When a two-dimensional (2D) nanosheet of chromium silicon telluride in R-3 (1 layer) is calculated with r2SCAN+D3(BJ), the ⟨d$_{NN}$⟩ is 2.521 Å, the thickness excluding van der Waals radii is 3.469 Å and the unit-cell edge length a is 6.786 Å.

When Sc$_{4}$AsPSe$_{2}$ in P2/m is calculated with DFT (PBEsol), the V/N is 19 Å3/atom.

When the point defect Vac$_\text{Mo}^{0}$ in MoMnGaC in P6$_{3}$mc (32-atom cell) is calculated with DFT (r2SCAN), the mean outward relaxation of the nearest neighbours around the defect is -0.032 Å and the largest displacement magnitude among host-lattice atoms is 0.123 Å.

We ran DFT (r2SCAN) on Re substituting for Si (site 1 of 2) in SiO2 in Ibam (1 in 12) and found that its net spin magnetic moment per cell is 1 Bohr magnetons.

When the (111) face of ceria (cerium(IV) oxide) (6.2 Å film) is calculated with DFT (PBEsol), the surface energy is 0.8 J m-2. Measurements on CeO2 (Fm-3m) find a mean surface energy of 1.16 J/m² (surface enthalpy, anhydrous surface, averaged over facets, calorimetry on nanoparticles).

When NaLiZnO$_{2}$ in C2/m is calculated with r2SCAN+D3(BJ) (remark: doubtful), the harmonic average of the effective mass of holes over crystal directions is 1.049 m_e.

We ran sX-LDA on AgAs$_{2}$(001) surface in P2$_{1}$/c (15.4 Å film) (remark: doubtful: it includes the strain energy of another functional's geometry) and found that its surface energy is 0.9 J m-2.

We ran v2-sregTM on a neutral Pt vacancy (site 2 of 4) in Ti2Pt9In in P4/mmm (24-atom cell) and found that its density of electronic states g(E) within roughly 0.4 eV on either side of the Fermi level is 0.412 states/eV per atom.